When the Si-O bond-breaking step in wet etching of low-k OSG (modeled by the Si(CH<sub>3</sub>)(OH)<sub>2</sub>-OSi(OH)<sub>3</sub> cluster) by H<sub>3</sub>PO<sub>4</sub> plus H<sub>3</sub>O⁺ in water (associative route in 1 M pre-associated etchant with 3 extra explicit solvent waters) is calculated with LC-ωPBE-D3(BJ)/SMD//B3LYP-D4 (remark: this method missed its lab check), the Gibbs free energy barrier at 25 °C (largest rise from the reactants or any preceding minimum) is 79.0 kJ mol⁻¹ and the decadic logarithm of the Eyring–Polanyi rate per bond in s⁻¹ at 25 °C with the pre-formed etchant complex at 1 mol dm⁻³ is -1.1.
We ran DFT (r2SCAN) on the Ag-decorated Σ3(110) twist GB in bcc-Mo (Mo-site substitution, solute areal density 2.37 nm⁻²) and found that its minimum Ag-Mo distance is 2.72 angstrom, its Bader charge on the silver solute is -0.65 e and its segregation-induced normal expansion of the grain boundary, relative to the undecorated boundary is 0.00 angstrom.
We ran DFT (r2SCAN) on a Zn atom (bonded to 4 O at 1.92 to 1.99 Å) in amorphous InGaZnO_x (In/Ga/Zn molar ratio 1/3/6) (undefected host, quenched structure no. 7) (remark: such values missed their lab check; a learned potential made the glass) and found that its nuclear quadrupole coupling constant C_Q of ⁶⁷Zn is 16.0 MHz and its asymmetry η<sub>Q</sub> of the quadrupole coupling tensor is 0.83.
We ran PBEsol on r2SCAN+rVV10 geometries on (0001)-oriented wurtzite Al<sub>0.67</sub>Sc<sub>0.33</sub>N between shorted (111)-oriented iridium electrodes (8 cation planes thick, ordered alloy with zigzag chains of the rarer cation, fcc Ir strained to fit the film, abrupt single-domain model, polarized from bottom to top, with one N moved from the film's outermost layer into the electrode at the top interface, one per 55 Å², neutral cell) (remark: not checked against measurements) and found that its energy change on moving that nitrogen atom into the electrode is 2.95 eV.
We ran a mean-field microkinetic model on r2SCAN+rVV10//rev-vdW-DF2 (worse than guessing on published processes) on the CpNi(allyl)/AlH(CH<sub>3</sub>)<sub>2</sub> thermal ALD process for NiAl on Al-terminated NiAl(100) (doses: 10 Pa for 2 s then 100 Pa for 10 s, with 5 s purges) (remark: this model missed its lab check; growth from the precursor alone may be false; the precursor already loosens a ligand as it lands; the model has no sink for the precursor's carbon, so any that stays limits growth; saturation is unsure, as dense layers rebuild the surface; the cycles deposit an excess of the co-reactant's metal, with solid C favoured; the co-reactant alone keeps depositing its own metal) and found that its net Al loading per cycle at T = 200 °C is 1000 atoms/nm² and its net Ni loading per cycle at T = 200 °C is 0.014 atoms/nm².
When the recoil ejection of Cl from the surface of Si(110), with one H on each top Si atom, then modified (added HCl: 0.8 per nm²) (kick along the outward normal to the Cl atom, which has 1 Cl-Si bond to the surface and lies 0.85 Å below the highest atom, 1.25 nm² cell at 0 K) is calculated with r2SCAN molecular dynamics (remark: this method missed its lab check on differences between elements' cohesive energies; from the kinematics of one elastic head-on hit from behind, so not a sputtering threshold), the minimum incident He ion energy to reach the recoil threshold is 13.8 eV, the minimum incident Ne ion energy to reach the recoil threshold is 5.46 eV, the minimum incident Ar ion energy to reach the recoil threshold is 5.06 eV, the minimum incident Kr ion energy to reach the recoil threshold is 6.04 eV, the minimum incident Xe ion energy to reach the recoil threshold is 7.54 eV and the electron energy E<sub>e</sub> required to produce the threshold recoil in a head-on elastic collision is 75.9 keV.
We ran DFT (r2SCAN) on a Zn atom (bonded to 4 O; 2.27 Å from the defect) at interstitial H (charge +1; as a hydroxyl; nearest metals Zn at 2.3 Å, Zn at 2.4 Å, Zn at 2.5 Å, In at 2.6 Å and Zn at 2.7 Å) in amorphous In-Zn oxide (In:Zn = 1:2) (remark: not checked against measurements; a learned potential made the glass; includes a lasting rearrangement of the glass; without the cell's charged background, about 0.2 eV higher per unit of positive charge; with the core hole its sign may differ) and found that its initial-state ΔBE(Zn 1s) vs. the Zn mean in the defect-free film is 0.17 eV and its defect-induced initial-state shift in the Zn 1s binding energy of the same atom is -0.05 eV.
When Si–N bond cleavage in Si(NH<sub>2</sub>)F<sub>2</sub>-NHSiH<sub>3</sub> (a silicon nitride cluster model) by OH⁻ with N(CH<sub>3</sub>)<sub>4</sub>⁺ in aqueous solution (associative route in 1 M pre-associated etchant with 3 extra explicit solvent waters) is calculated with LC-ωPBE-D3(BJ)/SMD//B3LYP-D4 (remark: this method missed its lab check; the vibrations don't confirm a saddle), the Gibbs free energy of the first transition state (Si-O bond formation and H transfer) relative to the separated reactants at 25 °C is 41.0 kJ mol⁻¹.
We ran DD-PBE0 on HSE06 geometries on Al on B's site next to Al on B's site in h-BN (P63/mmc) (at the measured lattice, charge +1, spin 1/2, about C2 symmetry, nucleus: B with 3 N at 1.43 to 1.45 Å, 3.7 Å from the atom with the most spin, mean of 2 alike) and found that its isotropic ¹¹B hyperfine coupling constant is 0.76 MHz, its axial part b of the boron-11 hyperfine tensor (where A∥ = a + 2b) is 0.71 MHz, its C<sub>Q</sub>(¹¹B) is 3.77 MHz and its atomic spin population (Voronoi partitioning) is 0.001 electrons.
We ran r2SCAN-D4/SMD//B3LYP-D4 on H<sub>3</sub>PO<sub>4</sub> etching of the Si–O bond of Si(CH<sub>3</sub>)<sub>2</sub>–O in the cyclic cluster Si(CH<sub>3</sub>)<sub>2</sub>O(SiH<sub>2</sub>O) modelling a low-k organosilicate, in aqueous solution (3 added explicit waters, c(etchant) = 1 mol/L, along the associative path) (remark: this method missed its lab check; in ωB97M-V/SMD it lies below a neighboring minimum, so is no barrier from that side) and found that its ΔG‡ of TS2 (2 H transfers) measured from the separated reactants at 25 °C is 34.2 kJ mol⁻¹.
When a BaTiO<sub>3</sub>/CaTiO<sub>3</sub> superlattice (perovskite structure, (111) orientation) (2 and 2 cation planes in turn, stress-free, space group R3) is calculated with HSE06 on r2SCAN+rVV10 geometries (remark: not checked against measurements), the calculated energy band gap is 3.96 eV.
When Hf on Al's site next to Y on Al's site in wurtzite AlN (P63mc) (charge -1, spin 1, about Cs symmetry, nucleus: N with 2 Al at 1.80 Å, 1 Hf at 2.12 Å and 1 Y at 2.20 Å, 2.12 Å from the atom with the most spin) is calculated with r2SCAN on HSE06 geometries (remark: in a test radical the isotropic part was over 25% off the all-electron value), the isotropic hyperfine parameter A<sub>iso</sub> of ¹⁴N is 1.86 MHz and the ¹⁴N dipolar HFCC A<sub>dip</sub> (A∥ = A<sub>iso</sub> + 2A_dip) is -1.01 MHz.
When a periodically ordered alloy containing 1 Cd_In per 8 In lattice sites in InP (F-43m, no. 216) (cell formula In<sub>7</sub>CdP<sub>8</sub>, SG F-43m, charge 0, shear plane (111), shear direction [11-2], other σ<sub>ij</sub> = 0) is calculated with DFT-PBEsol, the true shear stress τ at γ = 21% is 2.98 GPa, the true shear stress τ at γ = 24.5% is 3.26 GPa, the true shear stress τ at γ = 28% is 3.47 GPa, the true shear stress τ at γ = 31.5% is 3.62 GPa, the true shear stress τ at γ = 35% is 3.71 GPa and the true shear stress τ at γ = 38.5% is 3.71 GPa.
We ran HSE06 on r2SCAN geometries on an O atom (bonded to 3 In and 1 Zn at 1.96 to 2.30 Å) in amorphous In-Zn-O with In:Zn = 2:1 (undefected host, quenched structure no. 5) (remark: such values missed their lab check; a learned potential made the glass; the sign means little, as η is near 1) and found that its C_Q (e²qQ/h) of ¹⁷O is 1.81 MHz.
We ran r2SCAN+rVV10 on r2SCAN geometries on the recoil ejection of F from the surface of α-cristobalite SiO2(101) with 4.9 single silanols per nm², then modified (added HF: 0.6 per nm²) (kick along the outward normal to the F atom, which has 1 F-Si bond to the surface and lies 1.62 Å below the highest atom, 1.63 nm² cell at 0 K) (remark: not checked against measurements) and found that its unrelaxed removal energy of neutral F (all atoms fixed) is 7.20 eV.
When the reaction Ir(C2H4)2(Cp)* → Ir(cyclo[CCHCHCHCH])(C2H4)2* + H* on Ir(111) precovered with 5.0 O per nm² (periodic surface cell of 1.61 square nanometres) is calculated with optB88-vdW//rev-vdW-DF2 (remark: the same calculation in rev-vdW-DF2 missed its lab check on clean surfaces' barriers; the barrier may be too low, as DFT didn't follow the whole path; no saddle, as the path falls straight to the products), the maximum energy along the proposed reaction path, relative to the adsorbed reactant is 0.24 eV.